W2MoS6 in Cm, monoclinic by HSE06+D3(BJ) → calculated E_gap 1.29 eV
NbCuNi6 in Cmmm, orthorhombic by DFT (r2SCAN) → ρ_calc 9.269 g cm⁻³, mean distance to the closest neighbouring atom 2.490 Å, unit-cell edge length a 5.103 Å, b-axis lattice constant 6.996 Å, cell length c 5.105 Å, mean nearest-neighbour (NN) distance of niobium for a coordination number of 12 2.541 Å
CaAg2TiS4 in I-4, tetragonal by RS-DDH+SOC → calculated E_gap 2.48 eV
ordered Ga0.875Al0.125N in R3m, rhombohedral by DFT (r2SCAN) → average volume per atom 11.3 Å3/atom